Crystal	Space group	System	Theory	Result	measured
ordered Zn0.5Hg0.5La2Se4	I-4	-	GGA-PBE	lattice parameter a 9.991 angstrom; length of lattice vector c 9.085 angstrom; calculated density 5.322 g cm⁻³; average distance from each atom to its closest neighbor 2.734 angstrom; minimum first-shell coordination distance d_min of Hg 2.732 angstrom; d_max from Hg to its first coordination shell 2.732 angstrom	-
rutile GeO2	P42/mnm	+0.75% biaxial strain in the (110) plane	GGA-PBE	lattice parameter a 4.501 angstrom; length of lattice vector c 2.928 angstrom; calculated density 5.858 g cm⁻³; average distance from each atom to its closest neighbor 1.909 angstrom; minimum first-shell coordination distance d_min of O 1.906 angstrom; d_max from O to its first coordination shell 1.967 angstrom	unstrained GeO2 (tetragonal, P42/mnm): a = 4.4, c = 2.9 Å, density 6.3 g/cm³
GaAl2N3	Cm	-	GGA-PBEsol	lattice parameter a 11.48 angstrom; lattice parameter b 3.136 angstrom; length of lattice vector c 7.419 angstrom; calculated density 4.261 g cm⁻³; average distance from each atom to its closest neighbor 1.899 angstrom; β angle of the conventional unit cell 104.8 °	-
NbS2Br2	-	ultrathin sheet	r²SCAN	lattice parameter a 6.662 angstrom; lattice parameter b 11.38 angstrom; average distance from each atom to its closest neighbor 2.394 angstrom; thickness t measured between outermost atomic centres 4.055 angstrom	-
In3PAs2	I-4m2	+3% biaxial strain in the (001) plane	GGA-PBEsol	lattice parameter a 4.389 angstrom; length of lattice vector c 17.39 angstrom; calculated density 5.205 g cm⁻³; average distance from each atom to its closest neighbor 2.621 angstrom; minimum first-shell coordination distance d_min of As 2.649 angstrom; d_max from As to its first coordination shell 2.650 angstrom	-
In2AlP2Sb	Imm2	-3% biaxial strain in the (001) plane	GGA-PBEsol	lattice parameter a 4.061 angstrom; lattice parameter b 4.100 angstrom; length of lattice vector c 18.41 angstrom; calculated density 4.769 g cm⁻³; average distance from each atom to its closest neighbor 2.499 angstrom; minimum first-shell coordination distance d_min of Al 2.404 angstrom	-
ordered CdSe0.5Te0.5	P-4m2	-1.6% biaxial strain in the (001) plane	GGA-PBEsol	lattice parameter a 4.387 angstrom; length of lattice vector c 6.409 angstrom; calculated density 5.808 g cm⁻³; average distance from each atom to its closest neighbor 2.686 angstrom; minimum first-shell coordination distance d_min of Se 2.654 angstrom; d_max from Se to its first coordination shell 2.654 angstrom	-
SiC	P3m1	-	GGA-PBE	lattice parameter a 3.094 angstrom; length of lattice vector c 12.66 angstrom; calculated density 3.171 g cm⁻³; average distance from each atom to its closest neighbor 1.895 angstrom	SiC (hexagonal, P63mc): density 3.21 g/cm³ (293 K)
Rb2Ni2Ge2O7	P-31m	-	PBE+U	lattice parameter a 5.312 angstrom; length of lattice vector c 6.896 angstrom	-
NiZnSn2	P-3m1	-0.5% biaxial strain in the (11-20) plane	GGA-PBEsol	lattice parameter a 4.153 angstrom; length of lattice vector c 4.953 angstrom; calculated density 8.073 g cm⁻³; average distance from each atom to its closest neighbor 2.546 angstrom; minimum first-shell coordination distance d_min of Zn 2.477 angstrom; d_max from Zn to its first coordination shell 2.803 angstrom	-
NaCl-type SrS	-	-	r²SCAN	lattice parameter a 6.047 angstrom; calculated density 3.596 g cm⁻³; average distance from each atom to its closest neighbor 3.023 angstrom; minimum first-shell coordination distance d_min of Sr 3.023 angstrom; d_max from Sr to its first coordination shell 3.023 angstrom	a = 6.02 Å (298 K), density 3.7 g/cm³ (cubic, 288 K)
ordered In0.75Al0.25Sb0.25P0.75	Pmm2	-	GGA-PBE	lattice parameter a 4.268 angstrom; lattice parameter b 8.458 angstrom; length of lattice vector c 6.022 angstrom; calculated density 4.477 g cm⁻³; average distance from each atom to its closest neighbor 2.519 angstrom	-